Simulation summary

Formula	Space group	Case	Theory	Remark	Result
SnGe4SeTe4	No. 8	biaxially strained by -1% in the (010) plane	r2SCAN	-	longest distance from Te to its first shell of neighbours 3.325 Å; strain normal to the (010) plane 0.446 %
As2Te3	No. 12	uniaxially strained by +0.8% along [100]	PBE+D3(BJ)	-	longest distance from Te to its first shell of neighbours 3.130 Å; mean transverse strain -0.124 %
ordered Mg0.4Hg0.6Te	No. 44	-	PBEsol	-	longest distance from Te to its first shell of neighbours 2.827 Å
BiSbSeTe2	No. 11	uniaxially strained by +2.4% along [100]	PBE+D3(BJ)	-	longest distance from Te to its first shell of neighbours 3.102 Å; mean transverse strain -0.782 %
ordered Cd0.8Zn0.2Te	No. 44	biaxially strained by -3% in the (001) plane	r2SCAN	-	longest distance from Te to its first shell of neighbours 2.831 Å; strain normal to the (001) plane 3.791 %
SnGeBi4Te8	No. 12	biaxially strained by -1.5% in the (001) plane	PBE	-	longest distance from Te to its first shell of neighbours 3.380 Å
VPtTe4	P2/m	-0.75% uniaxial strain along [001]	PBE+D3(BJ)	-	longest distance from Te to its first shell of neighbours 2.741 Å; mean transverse strain 0.319 %
ordered GaTe0.25Se0.75	No. 10	biaxially strained by +1.5% in the (001) plane	r2SCAN+D3(BJ)	-	longest distance from Te to its first shell of neighbours 2.650 Å; strain normal to the (001) plane -0.763 %
TeMoO6	No. 25	at 6 gigapascals	PBE	-	longest distance from Te to its first shell of neighbours 1.916 Å; change in volume -3.689 %
LaYTe6	No. 38	biaxially strained by +0.5% in the (001) plane	PBE+D3(BJ)	-	longest distance from Te to its first shell of neighbours 3.376 Å; strain normal to the (001) plane -0.301 %
Cd5HgTe6	No. 12	at 1 gigapascals	PBE	-	longest distance from Te to its first shell of neighbours 3.147 Å; change in volume -3.966 %
Mo2TeS3	Cm	+1% uniaxial strain along [001]	PBE+D3(BJ)	-	longest distance from Te to its first shell of neighbours 2.709 Å; mean transverse strain -0.191 %
Cd2AsPTe6	No. 8	uniaxially strained by +0.75% along [010]	PBE+D3(BJ)	-	longest distance from Te to its first shell of neighbours 2.580 Å
Zr2TiSnTe8	No. 10	uniaxially strained by +1% along [100]	PBE+D3(BJ)	-	longest distance from Te to its first shell of neighbours 3.044 Å; mean transverse strain -0.189 %
MgZn2SeTe2	No. 44	biaxially strained by -1.6% in the (001) plane	PBEsol	-	longest distance from Te to its first shell of neighbours 2.749 Å; strain normal to the (001) plane 1.932 %
K2PbSiTe4	No. 12	biaxially strained by +0.75% in the (001) plane	PBE	-	longest distance from Te to its first shell of neighbours 2.849 Å; strain normal to the (001) plane -0.502 %
HfZrSe2Te2	No. 10	uniaxially strained by -2.4% along [001]	r2SCAN+D3(BJ)	-	longest distance from Te to its first shell of neighbours 2.876 Å; mean transverse strain 0.461 %
Cd4SSeTe2	No. 6	biaxially strained by -1.5% in the (001) plane	PBEsol	-	longest distance from Te to its first shell of neighbours 2.797 Å; strain normal to the (001) plane 1.658 %
Y2Bi2Se3Te3	No. 8	biaxially strained by -1.5% in the (100) plane	r2SCAN+D3(BJ)	-	longest distance from Te to its first shell of neighbours 3.244 Å; strain normal to the (100) plane 1.109 %
Te11Se	No. 5	biaxially strained by -1% in the (001) plane	PBEsol	-	longest distance from Te to its first shell of neighbours 2.926 Å; strain normal to the (001) plane 1.518 %
Ge2BiSb3Te8	No. 6	strained +6.75% in shear between [100] and [010]	r2SCAN	doubtful	longest distance from Te to its first shell of neighbours 3.942 Å
In2Te3	Imm2	+3% uniaxial strain along [001]	PBE	-	longest distance from Te to its first shell of neighbours 2.897 Å; mean transverse strain -0.595 %
CrZn2Te3	No. 44	at 1.5 gigapascals	PBE	-	longest distance from Te to its first shell of neighbours 2.689 Å; change in volume -3.236 %
InGaSeTe	No. 46	biaxially strained by -3.6% in the (001) plane	r2SCAN	-	longest distance from Te to its first shell of neighbours 2.812 Å; strain normal to the (001) plane 4.952 %
NbWS3Te	No. 25	-	PBE+D3(BJ)	-	longest distance from Te to its first shell of neighbours 2.746 Å
HgZn4Se4Te	No. 44	biaxially strained by -2.4% in the (001) plane	PBE	-	longest distance from Te to its first shell of neighbours 2.625 Å; strain normal to the (001) plane 2.787 %
Pt4S3Se3Te2	Pm	+3% uniaxial strain along [100]	PBE+D3(BJ)	-	longest distance from Te to its first shell of neighbours 2.672 Å; mean transverse strain -0.466 %
ordered W0.75Mo0.25Te2	No. 6	uniaxially strained by +2.25% along [001]	PBE+D3(BJ)	-	longest distance from Te to its first shell of neighbours 2.816 Å; mean transverse strain -0.374 %
Mg3SeTe2	No. 44	biaxially strained by +1.5% in the (010) plane	r2SCAN	-	longest distance from Te to its first shell of neighbours 2.803 Å; strain normal to the (010) plane -1.244 %
Ge2SeTe	Cm	-0.75% uniaxial strain along [010]	r2SCAN	-	longest distance from Te to its first shell of neighbours 3.407 Å; mean transverse strain 0.338 %
GeSb2SeTe3	No. 8	biaxially strained by -3% in the (010) plane	rev-vdW-DF2	-	longest distance from Te to its first shell of neighbours 3.207 Å; strain normal to the (010) plane 1.921 %
In4S3Te3	C2/m	-1% biaxial strain in the (100) plane	r2SCAN+rVV10	-	longest distance from Te to its first shell of neighbours 3.084 Å; strain normal to the (100) plane 1.078 %